Calculated properties

formula  symmetry  system  method  electronic density of states near the Fermi level (within about 0.2 eV) [states/eV per atom]
AlAg5  P4/mmm  at 6 GPa  MS-B86bl  0.273